Computed values

| crystal | space group | theory | hole Fermi surface complexity factor (HSE06) | HSE06 hole effective mass along the lightest direction [mₑ] | smallest HSE06 direct gap between the top two valence bands near the band edge [eV] | assured hole Fermi surface complexity factor (HSE06) | assured valence-band density of states effective mass at the HSE06 level [mₑ] |
|---|---|---|---|---|---|---|---|
| Sr5Cd3Sb3F7 | P3 | HSE06 | 3.1 | 0.20 | 0.37 | 3.1 | 0.63 |